First-principles data

formula	system	method	net magnetic moment μ [μB/atom]
beta1-potassium hexafluorouranate(IV)	(10$\bar{1}$0) surface, 11.3 Å film	HISS	0.2